Calculated properties

Q: What does PBE+U linear response, mean field give for MnVTe2 [#166] (transition: Néel)?
A: The mean-field Néel temperature T_N from linear-response theory is 185 K.